First-principles data

With ωB97X-D3(BJ), we obtain for the TS for the abstraction WO₂Cl₂ + GeH₃ → WO₂Cl + GeH₃Cl in the gas phase (along the doublet reaction coordinate) a breaking W–Cl bond length of 2.47 angstrom, a Mayer bond order of the breaking W–Cl bond of 0.56, a distance between the Ge and Cl atoms of the bond being made of 2.37 angstrom and a Mayer bond order of the incipient Ge···Cl bond of 0.60.